DFT results

Task: estimate the DFT-PBE result for Mn2Hf3Ta2O13 [C2/m, #12].
Answer: density 7.28 g/cm³ and cohesive energy 6.98 eV/atom